Calculated properties

MnIr4 (I4/m) was studied in r2SCAN meta-GGA, where its degree of current spin polarization (negative when minority-spin dominated) equals 0.00 %, its smallest unscreened plasma frequency for any polarisation direction equals 3.70 eV, its ħω_p (largest principal component) equals 4.12 eV, its ρλ equals 11.6 10⁻¹⁶ Ω m², its ρ0λ along the optimal transport axis equals 9.7 10⁻¹⁶ Ω m² and its ρ0λ along the worst transport axis equals 12.8 10⁻¹⁶ Ω m².
Cu15Al4Sn (P4/m, tetragonal) was studied in r2SCAN meta-GGA, where its degree of current spin polarization (negative when minority-spin dominated) equals 0.00 %, its smallest unscreened plasma frequency for any polarisation direction equals 7.16 eV, its ħω_p (largest principal component) equals 7.38 eV, its ρλ equals 9.4 10⁻¹⁶ Ω m², its ρ0λ along the optimal transport axis equals 9.2 10⁻¹⁶ Ω m² and its ρ0λ along the worst transport axis equals 9.5 10⁻¹⁶ Ω m².
MgNiAl4 (Pmma, orthorhombic) was studied in r2SCAN meta-GGA, where its degree of current spin polarization (negative when minority-spin dominated) equals 0.00 %, its smallest unscreened plasma frequency for any polarisation direction equals 4.38 eV, its ħω_p (largest principal component) equals 5.60 eV, its ρλ equals 16.0 10⁻¹⁶ Ω m², its ρ0λ along the optimal transport axis equals 13.6 10⁻¹⁶ Ω m² and its ρ0λ along the worst transport axis equals 22.3 10⁻¹⁶ Ω m².
Within r2SCAN meta-GGA, Tb2Ni2Al (Cmmm) is found to have a degree of current spin polarization (negative when minority-spin dominated) of 0.00 %, a smallest unscreened plasma frequency for any polarisation direction of 2.97 eV, a ħω_p (largest principal component) of 5.34 eV, a ρλ of 13.6 10⁻¹⁶ Ω m², a ρ0λ along the optimal transport axis of 9.5 10⁻¹⁶ Ω m² and a ρ0λ along the worst transport axis of 26.6 10⁻¹⁶ Ω m².
Within r2SCAN meta-GGA, LuNi2 Laves phase (Fd-3m) is found to have a degree of current spin polarization (negative when minority-spin dominated) of 0.00 %, a smallest unscreened plasma frequency for any polarisation direction of 3.33 eV, a ħω_p (largest principal component) of 3.33 eV, a ρλ of 15.5 10⁻¹⁶ Ω m², a ρ0λ along the optimal transport axis of 15.5 10⁻¹⁶ Ω m² and a ρ0λ along the worst transport axis of 15.5 10⁻¹⁶ Ω m².
TiW8 (I4/mmm, tetragonal) was studied in r2SCAN meta-GGA, where its degree of current spin polarization (negative when minority-spin dominated) equals 0.00 %, its smallest unscreened plasma frequency for any polarisation direction equals 5.66 eV, its ħω_p (largest principal component) equals 5.94 eV, its ρλ equals 13.1 10⁻¹⁶ Ω m², its ρ0λ along the optimal transport axis equals 12.0 10⁻¹⁶ Ω m² and its ρ0λ along the worst transport axis equals 13.7 10⁻¹⁶ Ω m².
YNiAl3 (Pnma) was studied in r2SCAN meta-GGA, where its degree of current spin polarization (negative when minority-spin dominated) equals 0.00 %, its smallest unscreened plasma frequency for any polarisation direction equals 2.28 eV, its ħω_p (largest principal component) equals 5.09 eV, its ρλ equals 19.4 10⁻¹⁶ Ω m², its ρ0λ along the optimal transport axis equals 9.9 10⁻¹⁶ Ω m² and its ρ0λ along the worst transport axis equals 46.1 10⁻¹⁶ Ω m².
L12 MnNi3 (Pm-3m) was studied in r2SCAN meta-GGA, where its degree of current spin polarization (negative when minority-spin dominated) equals 56 %, its smallest unscreened plasma frequency for any polarisation direction equals 5.90 eV, its ħω_p (largest principal component) equals 5.90 eV, its ρλ equals 9.5 10⁻¹⁶ Ω m², its ρ0λ along the optimal transport axis equals 9.5 10⁻¹⁶ Ω m² and its ρ0λ along the worst transport axis equals 9.5 10⁻¹⁶ Ω m².
Within r2SCAN meta-GGA, Mn2Al13 (P-1, triclinic) is found to have a degree of current spin polarization (negative when minority-spin dominated) of 0.00 %, a smallest unscreened plasma frequency for any polarisation direction of 2.87 eV, a ħω_p (largest principal component) of 3.65 eV, a ρλ of 21.0 10⁻¹⁶ Ω m², a ρ0λ along the optimal transport axis of 17.1 10⁻¹⁶ Ω m² and a ρ0λ along the worst transport axis of 26.0 10⁻¹⁶ Ω m².
Within r2SCAN meta-GGA, Ba2Rh2Sn (C2/c, monoclinic) is found to have a degree of current spin polarization (negative when minority-spin dominated) of 0.00 %, a smallest unscreened plasma frequency for any polarisation direction of 1.89 eV, a ħω_p (largest principal component) of 3.26 eV, a ρλ of 28.4 10⁻¹⁶ Ω m², a ρ0λ along the optimal transport axis of 16.9 10⁻¹⁶ Ω m² and a ρ0λ along the worst transport axis of 49.7 10⁻¹⁶ Ω m².
Within r2SCAN meta-GGA, LaPrAl (P63/mmc) is found to have a degree of current spin polarization (negative when minority-spin dominated) of 0.00 %, a smallest unscreened plasma frequency for any polarisation direction of 2.88 eV, a ħω_p (largest principal component) of 4.06 eV, a ρλ of 16.1 10⁻¹⁶ Ω m², a ρ0λ along the optimal transport axis of 10.7 10⁻¹⁶ Ω m² and a ρ0λ along the worst transport axis of 21.6 10⁻¹⁶ Ω m².
MoIr2 (Cmcm, orthorhombic) was studied in r2SCAN meta-GGA, where its degree of current spin polarization (negative when minority-spin dominated) equals 0.00 %, its smallest unscreened plasma frequency for any polarisation direction equals 2.92 eV, its ħω_p (largest principal component) equals 6.43 eV, its ρλ equals 11.7 10⁻¹⁶ Ω m², its ρ0λ along the optimal transport axis equals 6.6 10⁻¹⁶ Ω m² and its ρ0λ along the worst transport axis equals 31.8 10⁻¹⁶ Ω m².
B2 MnNi was studied in r2SCAN meta-GGA, where its degree of current spin polarization (negative when minority-spin dominated) equals 80 %, its smallest unscreened plasma frequency for any polarisation direction equals 6.34 eV, its ħω_p (largest principal component) equals 6.34 eV, its ρλ equals 10.0 10⁻¹⁶ Ω m², its ρ0λ along the optimal transport axis equals 10.0 10⁻¹⁶ Ω m² and its ρ0λ along the worst transport axis equals 10.0 10⁻¹⁶ Ω m².
MnRh6Zn5 (Cmmm, orthorhombic) was studied in r2SCAN meta-GGA, where its degree of current spin polarization (negative when minority-spin dominated) equals 0.00 %, its smallest unscreened plasma frequency for any polarisation direction equals 3.23 eV, its ħω_p (largest principal component) equals 4.15 eV, its ρλ equals 14.9 10⁻¹⁶ Ω m², its ρ0λ along the optimal transport axis equals 11.2 10⁻¹⁶ Ω m² and its ρ0λ along the worst transport axis equals 18.3 10⁻¹⁶ Ω m².
UCr2Al20 (Fd-3m) was studied in r2SCAN meta-GGA, where its degree of current spin polarization (negative when minority-spin dominated) equals -17 %, its smallest unscreened plasma frequency for any polarisation direction equals 2.76 eV, its ħω_p (largest principal component) equals 2.76 eV, its ρλ equals 23.3 10⁻¹⁶ Ω m², its ρ0λ along the optimal transport axis equals 23.3 10⁻¹⁶ Ω m² and its ρ0λ along the worst transport axis equals 23.3 10⁻¹⁶ Ω m².
Rh7In (Fm-3m) was studied in r2SCAN meta-GGA, where its degree of current spin polarization (negative when minority-spin dominated) equals 0.00 %, its smallest unscreened plasma frequency for any polarisation direction equals 7.20 eV, its ħω_p (largest principal component) equals 7.20 eV, its ρλ equals 5.3 10⁻¹⁶ Ω m², its ρ0λ along the optimal transport axis equals 5.3 10⁻¹⁶ Ω m² and its ρ0λ along the worst transport axis equals 5.3 10⁻¹⁶ Ω m².
ThFe3Al2 (Cmmm) was studied in r2SCAN meta-GGA, where its degree of current spin polarization (negative when minority-spin dominated) equals 50 %, its smallest unscreened plasma frequency for any polarisation direction equals 4.08 eV, its ħω_p (largest principal component) equals 4.18 eV, its ρλ equals 13.0 10⁻¹⁶ Ω m², its ρ0λ along the optimal transport axis equals 12.6 10⁻¹⁶ Ω m² and its ρ0λ along the worst transport axis equals 13.4 10⁻¹⁶ Ω m².
Within r2SCAN meta-GGA, Co2Ni4Cu (R-3m, rhombohedral) is found to have a degree of current spin polarization (negative when minority-spin dominated) of 41 %, a smallest unscreened plasma frequency for any polarisation direction of 5.54 eV, a ħω_p (largest principal component) of 7.51 eV, a ρλ of 5.9 10⁻¹⁶ Ω m², a ρ0λ along the optimal transport axis of 4.7 10⁻¹⁶ Ω m² and a ρ0λ along the worst transport axis of 12.9 10⁻¹⁶ Ω m².
Within r2SCAN meta-GGA, Cu2Si (Fm-3m, cubic) is found to have a degree of current spin polarization (negative when minority-spin dominated) of 0.00 %, a smallest unscreened plasma frequency for any polarisation direction of 9.23 eV, a ħω_p (largest principal component) of 9.23 eV, a ρλ of 6.5 10⁻¹⁶ Ω m², a ρ0λ along the optimal transport axis of 6.5 10⁻¹⁶ Ω m² and a ρ0λ along the worst transport axis of 6.5 10⁻¹⁶ Ω m².
Within r2SCAN meta-GGA, U2Co3Al9 (Cmcm, orthorhombic) is found to have a degree of current spin polarization (negative when minority-spin dominated) of 0.00 %, a smallest unscreened plasma frequency for any polarisation direction of 0.56 eV, a ħω_p (largest principal component) of 1.12 eV, a ρλ of 82.2 10⁻¹⁶ Ω m², a ρ0λ along the optimal transport axis of 55.5 10⁻¹⁶ Ω m² and a ρ0λ along the worst transport axis of 209.3 10⁻¹⁶ Ω m².
FeCo2 (I4/mmm, tetragonal) was studied in r2SCAN meta-GGA, where its degree of current spin polarization (negative when minority-spin dominated) equals 65 %, its smallest unscreened plasma frequency for any polarisation direction equals 7.01 eV, its ħω_p (largest principal component) equals 7.30 eV, its ρλ equals 7.4 10⁻¹⁶ Ω m², its ρ0λ along the optimal transport axis equals 6.8 10⁻¹⁶ Ω m² and its ρ0λ along the worst transport axis equals 9.0 10⁻¹⁶ Ω m².
Within r2SCAN meta-GGA, CaCu2Al3 (P6/mmm) is found to have a degree of current spin polarization (negative when minority-spin dominated) of 0.00 %, a smallest unscreened plasma frequency for any polarisation direction of 5.36 eV, a ħω_p (largest principal component) of 5.58 eV, a ρλ of 15.0 10⁻¹⁶ Ω m², a ρ0λ along the optimal transport axis of 14.7 10⁻¹⁶ Ω m² and a ρ0λ along the worst transport axis of 15.8 10⁻¹⁶ Ω m².
ThMn4Al8 (I4/mmm, tetragonal) was studied in r2SCAN meta-GGA, where its degree of current spin polarization (negative when minority-spin dominated) equals 0.00 %, its smallest unscreened plasma frequency for any polarisation direction equals 2.37 eV, its ħω_p (largest principal component) equals 2.45 eV, its ρλ equals 27.3 10⁻¹⁶ Ω m², its ρ0λ along the optimal transport axis equals 25.8 10⁻¹⁶ Ω m² and its ρ0λ along the worst transport axis equals 28.1 10⁻¹⁶ Ω m².
Within r2SCAN meta-GGA, Ni6GaSi (P4/mmm, tetragonal) is found to have a degree of current spin polarization (negative when minority-spin dominated) of -3 %, a smallest unscreened plasma frequency for any polarisation direction of 2.55 eV, a ħω_p (largest principal component) of 2.69 eV, a ρλ of 17.1 10⁻¹⁶ Ω m², a ρ0λ along the optimal transport axis of 16.7 10⁻¹⁶ Ω m² and a ρ0λ along the worst transport axis of 18.0 10⁻¹⁶ Ω m².